First-principles data

At the DFT-r2SCAN level, S substituting for N (site 2 of 3) in Hf2Ti4C3N3 (C2) (1 in 9) shows a density of states N(E) averaged over approximately EF ± 0.4 eV of 0.303 states/eV per atom.
According to DFT-PBEsol, a neutral O vacancy in InLiO (P4/mmm) (24-atom cell) has a density of states N(E) averaged over approximately EF ± 0.4 eV of 0.176 states/eV per atom.
According to DFT-PBE, Ga at the Al position in cubic Laves phase yttrium dialuminide (1 of 16 replaced) (remark: doubtful) has a density of states N(E) averaged over approximately EF ± 0.4 eV of 0.501 states/eV per atom.
At the DFT-PBEsol level, an atomically thin sheet of YNbSe₆ shows a density of states N(E) averaged over approximately EF ± 0.4 eV of 0.290 states/eV per atom.
At the WC level, a neutral Hf-site vacancy in ordered Hf₀.₅Ti₀.₅Si₂ (P2₁/m, no. 11) (supercell of 24 atoms) shows a density of states N(E) averaged over approximately EF ± 0.4 eV of 0.299 states/eV per atom.
At the DFT-PBEsol level, a neutral Ge-on-C antisite in SnGeCSi5 (P1) (32-atom cell) shows a density of states N(E) averaged over approximately EF ± 0.4 eV of 0.162 states/eV per atom.
At the DFT-PBE level, rock-salt scandium monosulphide shows a density of states N(E) averaged over approximately EF ± 0.4 eV of 0.565 states/eV per atom.
According to PBE+D3(BJ), a neutral S-on-Se antisite (next to 2 Sn and 1 Ta) in TaSnS2Se2 (Pm) (24-atom cell) has a density of states N(E) averaged over approximately EF ± 0.4 eV of 0.324 states/eV per atom.